DFT results

* Sb3GaSeS3Te2, nanosheet: LDA (remark: doubtful: it includes the strain energy of another functional's geometry) energy of mixing from Sb3GaSe4Te2 and Sb3GaS4Te2 as such sheets 14.53 meV/atom